DFT results

A surface Al atom (bonded to 6 Ni and 4 Al, and to Cl of the adsorbate; 0.1 Å above the adsorbate-free surface's top heavy atom; one of 4 alike) beside intact adsorbed TaCl5 on pristine NiAl(110) (coverage 1.08 per nm²) was studied in r2SCAN+rVV10, where its minimum bond distance r_min(Al–Ni) equals 2.49 Å, its length of the longest aluminum–nickel bond equals 2.62 Å, its minimum bond distance r_min(Al–Al) equals 2.87 Å, its maximum Al–Al bond length equals 3.01 Å and its d(Al–Cl_ads) equals 2.42 Å.